Simulation summary

compound, system, functional, result
second intermediate in the aqueous cleavage of the Ge-Ge bond of Ge(GeH3)(OH)2-GeH3 (a cluster model of germanium) by OH⁻, "no further explicit waters, etchant at 1 mol/L, associative path; at this point: with the bond broken and a new group on the center", ωB97M-V/SMD//B3LYP-D4, q_IAO(central Ge) 1.35 e; IAO-derived partial atomic charge on the Ge being displaced -0.41 e
"second intermediate in the aqueous cleavage of the Ge-Ge bond of GeH2-Ge on an edge of a ten-atom cage cut from germanium and capped with H, as on a (100) face (a cluster model of germanium) by F⁻", "3 further explicit waters, etchant at 1 mol/L, direct path with no adduct; at this point: with the bond broken and a new group on the center", ωB97M-V/SMD//B3LYP-D4, q_IAO(central Ge) 0.70 e; IAO-derived partial atomic charge on the Ge being displaced -0.37 e
fourth intermediate in the aqueous oxidation of the Ge-Si bond of Ge(OH)3-SiH3 (a cluster model of SiGe) by H2O2 with F⁻, "3 further explicit waters, etchant at 1 mol/L, its parts already together, multistep oxidation; at this point: with the bond broken and nothing in its place", ωB97M-V/SMD//B3LYP-D4, q_IAO(central Ge) 0.83 e; IAO-derived partial atomic charge on the Si being displaced 1.02 e
third transition state in the aqueous cleavage of the Ge-Ge bond of GeH2(GeH3)-GeH3 (a cluster model of germanium) by OH⁻, "no further explicit waters, etchant at 1 mol/L, associative path; at this point: H transfer", ωB97M-V/SMD//B3LYP-D4, q_IAO(central Ge) 0.69 e; IAO-derived partial atomic charge on the Ge being displaced 0.01 e
second transition state in the aqueous cleavage of the Ge-Ge bond of Ge(GeH3)(OH)2-GeH3 (a cluster model of germanium) by water, "2 further explicit waters, in pure water, direct path with no adduct; at this point: H transfer", ωB97M-V/SMD//B3LYP-D4, q_IAO(central Ge) 1.35 e; IAO-derived partial atomic charge on the Ge being displaced -0.22 e